First-principles data

PBEsol predicts that O_N (site 2 of 4) in monoclinic ordered Sc0.875Al0.125N [C2/m] (1/16 substitution) has an a-axis length of 13.69 Å, a length of lattice vector b of 3.116 Å, a lattice parameter c of 10.35 Å, a mean distance between the dopant and its 6 nearest neighbours of 2.251 Å and a change in average atomic volume of -0.322 %.

r2SCAN gives trigonal Cd3S2Se [P3m1] an a-axis length of 4.225 Å and a lattice parameter c of 20.64 Å.